Computed values

an O vacancy holding two H in amorphous InGaZnO4 (cooled at 270 K/ps), mean over sites
functional: DD-PBE0
remark: a learned potential made the glass; not checked against measurements
(+2/0) charge transition level below the CBM: -0.10 eV
energy separation EC − ET for the +2/0 transition, each charge state having made any downhill hop: -0.02 eV